Simulation summary

DFT (r2SCAN) gives VP (P-6m2) a resistivity ρ at 300 K of 25.2 μΩ·cm.

DFT (r2SCAN) predicts that GaAsS4 (I-4) (at 4.5 GPa) has a cell volume per atom of 20.9 Å^3/atom.